When the reactant complex of the gas-phase protolysis Ti(OH)2I2 + H2O → Ti(OH)3I + HI (singlet) is calculated with ωB97X-D3(BJ), the scissile Ti–I bond distance is 2.63 angstrom, the Mayer bond index of the Ti-I bond that the reaction cleaves is 0.96, the scissile H–O bond distance is 0.97 angstrom, the Mayer bond index of the H-O bond that the reaction cleaves is 0.94, the r(Ti–O) for the bond made in the reaction is 2.24 angstrom and the MBO of the Ti–O bond that forms in the reaction is 0.38.
We ran ωB97X-D3(BJ) on the gas-phase ligand exchange TiI4 + Ga(CH3)3 → Ti(CH3)I3 + Ga(CH3)2I and found that its r(Ti–I) of the reacting bond in the first reactant is 2.49 angstrom, its Ti-I Mayer BO (reacting bond, reactant 1) is 1.33, its Ti partial charge in the first reactant (Hirshfeld scheme) is 0.17 e, its internuclear distance of the reacting Ga–C bond in the second reactant is 1.97 angstrom, its Ga–C Mayer bond order in the second reactant (reacting bond) is 1.03 and its Hirshfeld charge on Ga in the second reactant is 0.52 e.